With r2SCAN+rVV10, we obtain for the reaction O-H* + SiBr4 → O-SiBr3* + HBr (first ligand exchange) on hydroxylated α-Al2O3(0001) surface bearing 15.3 bridging OH per nm² (A_cell = 1.37 nm²) a change in the cell's outward dipole (after the step, with any gaseous product gone, from the surface before the step) of -0.44 e Å.
Calculations on the reaction InMe2* → InMe* + Me* (further dissociation; following InMe3 → InMe2* + Me*; the grafted In is bonded to two O of the surface) on clean (-111) face of m-HfO2 (A_cell = 1.31 nm²) with r2SCAN+rVV10 yield a change in the cell's outward dipole (with the products adsorbed, from the surface before the step) of 0.40 e Å.
With r2SCAN+rVV10, we obtain for the reaction O-SnMe3* + NH3 → O-SnMe2(NH2)* + CH4 (co-reactant's ligand exchange; following O-H* + SnMe4 → O-SnMe3* + CH4; the grafted Sn is bonded to one O of the surface) on α-cristobalite SiO2(101) surface with 4.9 single silanol groups/nm² (A_cell = 1.63 nm²) a change in the cell's outward dipole (after the step, with any gaseous product gone, from the surface before the step) of 0.36 e Å.
Calculations on the etch step (*Ge)(*GeH)2Ge(OCH3) + H2O(g) → (*Ge)(*GeH)Ge(OCH3)(OH) + *GeH2 (H2O breaking the Ge-Ge chain bond) on Ge(110), with one H on each top Ge atom (1.36 nm² cell) with r2SCAN+rVV10 yield a change in the cell's outward dipole (at the transition state, from the surface before the step) of 0.04 e Å, a Hirshfeld charge of the reacting O atom (at the transition state) of -0.18 e, a Hirshfeld charge of the reacting H atom (at the transition state) of 0.03 e and a change in the cell's outward dipole (with the products adsorbed, from the surface before the step) of -0.04 e Å.
With r2SCAN+rVV10, we obtain for the reaction SiCl2(g) + CH3* → CH2(SiHCl2)* (insertion in a surface bond) at a surface Si atom on otherwise hydrogen-terminated 4H-SiC(11-20) surface (a neighbouring C is H-terminated, 1.07 nm² supercell) a change in the cell's outward dipole (at the transition state, from the surface before the step) of -0.24 e Å and a change in the cell's outward dipole (with the products adsorbed, from the surface before the step) of -0.32 e Å.
Calculations on the etch step (*O)2Si(OH)2 + H2O(g) → (*O)Si(OH)3 + *OH (H2O breaking the Si-O back bond; once the site has reacted with 1 H2O) on amorphous Si2N2O terminated with 1.7 NH2, 3.4 OH and 3.4 NH groups per nm² (initial d(Si-O) = 1.60, 1.63, 1.63, 1.63 Å at the reacting Si, 1.60 Å bond broken, cell area 1.18 nm²) with r2SCAN+rVV10 (remark: its edge-sharing tetrahedra may be unusually reactive; one patch of a glass that a learned potential made; one site of one small amorphous model; the surface is metastable, as it has a lower form) yield a change in the cell's outward dipole (with the products adsorbed, from the surface before the step) of 0.02 e Å.
With r2SCAN+rVV10, we obtain for the etch step (*GeH)(*Si)2SiH + H(g) → (*Si)2SiH2 + *GeH• (H• breaking the Si-Ge dimer bond, from the Si side) on Si0.5Ge0.5(100)-(2×1), with one H on each dimer atom (at a site with one Si that starts bonded to H at 1.49, Si at 2.35, Si at 2.36 and Ge at 2.46 Å, whose 2.46 Å bond breaks, 1.22 nm² cell) (remark: one random arrangement of the alloy) a change in the cell's outward dipole (with the products adsorbed, from the surface before the step) of -0.01 e Å.
With r2SCAN+rVV10, we obtain for the etch step ClF3(g) → ClF (near the surface, with no covalent bond to it) + F (held as an anion, near the surface but with no covalent bond to it) + F (on the site's own Si), with the surface's Si-Si parted (the first reaction of ClF3 near the Si-Si dimer bond of (*Si)2(*SiCl)SiCl) on Cl-Si(100) surface (2×1, 1 Cl on each dimer atom) (A_cell = 1.18 nm²) a change in the cell's outward dipole (at the transition state, from the surface before the step) of 0.14 e Å, a Hirshfeld charge of the reacting Cl atom (at the transition state) of 0.43 e and a Hirshfeld charge of the reacting F atom (at the transition state) of -0.18 e.
Calculations on the etch step *Zr + *OH + HF(g) + NH3(g) → *Zr-F + H2O(g) + NH3(g) (HF turning OH into H2O, with NH3 as the proton's relay) on hydroxylated monoclinic ZrO2(-111) with 2.3 terminal OH, 2.3 bridging OH and 2.3 H2O per nm² (A_cell = 1.33 nm²) with r2SCAN+rVV10 (remark: the saddle covers only a later part of the step) yield a change in the cell's outward dipole (at the transition state, from the surface before the step) of 0.46 e Å.
Calculations on the reaction N-W(NtBu)2(NMe2)* + N2H4 → N-W(NtBu)2(NHNH2)* + HNMe2 (co-reactant's ligand exchange; following N-H* + W(NtBu)2(NMe2)2 → N-W(NtBu)2(NMe2)* + HNMe2; the grafted W is bonded to one NH of the surface) on β-Si3N4(0001) slab with 6.0 NH2 and 6.0 NH surface sites per nm² (A_cell = 1.50 nm²) with r2SCAN+rVV10 yield a change in the cell's outward dipole (after the step, with any gaseous product gone, from the surface before the step) of 0.01 e Å.
With r2SCAN+rVV10, we obtain for the etch step CHF3(g) → CF2 (near the surface, with no covalent bond to it) + F (on 1 C) + H (on 1 C) (CHF3 breaking its C-F bond) on clean, unpassivated diamond(100) (2 × 1) with non-buckled dimers (A_cell = 1.01 nm²) (remark: r2SCAN+rVV10's magnetism here may be an artefact) a change in the cell's outward dipole (with the products adsorbed, from the surface before the step) of 0.08 e Å.
With r2SCAN+rVV10, we obtain for the reaction Cl(g) + H* → HCl(g) (abstraction by a radical) at a surface Si atom on H-covered Si(111) (1.15 nm² cell) (remark: a state is metallic, and so sensitive to the k-mesh; other bonds change too) a change in the cell's outward dipole (at the transition state, from the surface before the step) of -0.51 e Å, a Hirshfeld charge of the reacting Si atom (at the transition state) of 0.07 e, a Hirshfeld charge of the reacting H atom (at the transition state) of -0.04 e and a Hirshfeld charge of the reacting Cl atom (at the transition state) of -0.19 e.
With r2SCAN+rVV10, we obtain for the reaction H* + H* → H2(g) (recombinative desorption) at two neighbouring top atoms (Al-H and Al-H) on AlN(0001) covered with H (top layer 75% H-covered, surface cell of 1.00 nm²) a change in the cell's outward dipole (after the step, with any gaseous product gone, from the surface before the step) of 0.17 e Å.
With r2SCAN+rVV10, we obtain for the etch step *Sn + *OH + HF(g) → *Sn-F + H2O(g) (HF turning OH into H2O; once the site has reacted with 1 HF) on clean rutile SnO2(110) surface (A_cell = 1.29 nm²) (remark: sensitive to the slab's thickness) a change in the cell's outward dipole (after the step, with any gaseous product gone, from the surface before the step) of -0.41 e Å.
With r2SCAN+rVV10, we obtain for the etch step SF4(g) → F (on 1 Mg) + SF3 (on 2 Mg and 1 O), with the surface's Mg-O parted (SF4 breaking its S-F bond) on clean (100) facet of MgO (A_cell = 1.41 nm²) (remark: the saddle covers only a later part of the step) a change in the cell's outward dipole (at the transition state, from the surface before the step) of -0.75 e Å.
With r2SCAN+rVV10, we obtain for the etch step *GaBr + HBr(g) → *GaBr-Br + H (on 1 Sb), where Br is shared with Ga (HBr splitting its H-Br bond; once the site has reacted with 1 HBr) on clean (110) facet of GaSb (A_cell = 1.58 nm²) a change in the cell's outward dipole (with the products adsorbed, from the surface before the step) of -0.05 e Å.
Calculations on the reaction GaCl(g) → GaCl* (adsorption of a growth species) on clean (110) GaP (A_cell = 1.25 nm²) with r2SCAN+rVV10 yield a change in the cell's outward dipole (with the molecule adsorbed, from the slab before adsorption) of 0.07 e Å.
Calculations on the etch step CH2F2(g) → CH2F (on 1 O and 1 Zn) + F (on 1 Zn), with the surface's Zn-O formed, and Zn-O parted (CH2F2 breaking its C-F bond) on bare wz-ZnO(10-10) slab (A_cell = 1.34 nm²) with r2SCAN+rVV10 yield a change in the cell's outward dipole (with the products adsorbed, from the surface before the step) of -0.22 e Å.